Simulation summary

trigonal HfTaVN₃ (P3m1); r²SCAN (remark: doubtful: it includes the strain energy of another functional's geometry); formation energy -1.36 eV atom⁻¹
tetragonal Pb₂SSe (P4/mmm); PET-MAD-S 1.6 (machine-learned potential); formation energy -0.69 eV atom⁻¹
rhombohedral CoBi₂Te₄ (R3̄m); DFT-LDA (remark: doubtful); formation energy -0.01 eV atom⁻¹
rhombohedral Hf₃Ge₃N₈ (R3); PET-OMat-S (machine-learned potential); formation energy -0.71 eV atom⁻¹
tetragonal Sr₄Hf₃O₁₀ (I4/mmm); GGA-PBE (remark: doubtful); formation energy -3.23 eV atom⁻¹
rhombohedral LiBi₆Se₈ (R3̄); vdW-DF-cx; formation energy -0.35 eV atom⁻¹
BiTaO4 (Cmmm); GGA-PBEsol; formation energy -2.12 eV atom⁻¹
LuVCd (Fmm2); GGA-PBEsol; formation energy 0.16 eV atom⁻¹
NbNiSi4 (R-3m); GGA-PBEsol; formation energy -0.34 eV atom⁻¹
HfZr3Si4 (Pmm2); PET-MAD-S 1.6 (machine-learned potential); formation energy -0.54 eV atom⁻¹
orthorhombic barium metastannate (Imma), initial structure: Imma; GGA-PBE (remark: doubtful: it includes the strain energy of another functional's geometry); formation energy -2.19 eV atom⁻¹
monoclinic CoPt₃Si₄ (Pm); GGA-PBEsol; formation energy -0.73 eV atom⁻¹
InNaO (P4/mmm); GGA-PBE; formation energy -0.93 eV atom⁻¹
SnSi5 (P2/m); PW91 (remark: doubtful: it includes the strain energy of another functional's geometry); formation energy 0.09 eV atom⁻¹
tetragonal AlBiO₂Te (I4mm); MACE-MPA-0 (machine-learned potential); formation energy -1.42 eV atom⁻¹
ScIn2GaO6 (R3); DFT-LDA; formation energy -2.38 eV atom⁻¹
rhombohedral AgBiSeTe (R3m); MACE-MPA-0 (machine-learned potential); formation energy -0.15 eV atom⁻¹
rhombohedral Ga₂NP (R3m); GGA-PBEsol; formation energy -0.24 eV atom⁻¹
monoclinic RbKLa₂S₄ (C2/m); r²SCAN (remark: doubtful: it includes the strain energy of another functional's geometry); formation energy -2.21 eV atom⁻¹
pyrite-type RuS2 (Pa-3); GGA-PBE (remark: doubtful: it includes the strain energy of another functional's geometry); formation energy -0.57 eV atom⁻¹; vs experiment: formation enthalpy = -205.9 kJ/mol (cubic, 298 K)
tetragonal PbHg₃SeTe₃ (P4/mmm); SCAN (remark: doubtful: it includes the strain energy of another functional's geometry); formation energy -0.10 eV atom⁻¹
GeBiSbSe4 (I-4m2); DFT-LDA; formation energy -0.13 eV atom⁻¹
tetragonal YAlN₂ (P4/mmm); SevenNet-0 (machine-learned potential); formation energy -1.09 eV atom⁻¹
tetragonal Cs₂SnGeCl₆ (P4/mmm); PBEsol+D3(BJ) (remark: doubtful: it includes the strain energy of another functional's geometry); formation energy -1.55 eV atom⁻¹